* SnNaTe2 (space group R-3m): r²SCAN+rVV10 density 5.44 g/cm³, energy above competing phases 11 meV/atom, cohesive energy 2.98 eV/atom, states at Fermi level 0.42 per eV per atom
* ReTi2B2 (space group P4/mbm): DFT (r2SCAN) density 9.06 g/cm³, energy above competing phases -45 meV/atom, cohesive energy 6.76 eV/atom, states at Fermi level 0.21 per eV per atom
* Al4Be16Rh3Ru (space group R3m): DFT (r2SCAN) density 4.85 g/cm³, energy above competing phases -7 meV/atom, cohesive energy 4.62 eV/atom, states at Fermi level 0.12 per eV per atom
* Sn3In (space group P-4m2): DFT (r2SCAN) density 5.53 g/cm³, energy above competing phases 69 meV/atom, cohesive energy 2.98 eV/atom, states at Fermi level 0.37 per eV per atom
* Ca3As2O6 (space group P-1): DFT (r2SCAN) density 3.60 g/cm³, energy above competing phases -18 meV/atom, cohesive energy 5.11 eV/atom
* AlReSi (space group I4mm): r²SCAN+rVV10 density 9.97 g/cm³, energy above competing phases 14 meV/atom, cohesive energy 6.03 eV/atom
* GaAlSb2 (space group P3m1): r²SCAN+rVV10 density 4.90 g/cm³, energy above competing phases 0 meV/atom, cohesive energy 3.30 eV/atom
* SmK3I6 (space group P21/c): r²SCAN+rVV10 density 3.95 g/cm³, energy above competing phases 20 meV/atom